{"formula": "nickel monoaluminide (NiAl)", "sg": "Pm-3m, No. 221", "case": "random vacancies on the Al sublattice, concentration 24% on the aluminum sublattice, 11.8 per 100 sites overall", "xc": "DFT (PBEsol)", "remark": "many defects may have changed form on relaxing; not fully relaxed", "d_min(Al–Al) [Å]": 2.54, "shortest Al–Ni distance [Å]": 2.28, "d_min(Ni–Ni) [Å]": 2.31}
{"formula": "RuAl", "sg": "Pm-3m", "case": "randomly placed Al vacancies, 11.8 per 100 lattice sites, or 24% of the Al sites", "xc": "DFT (PBEsol)", "d_min(Al–Al) [Å]": 2.66, "shortest Al–Ru distance [Å]": 2.40, "d_min(Ru–Ru) [Å]": 2.26}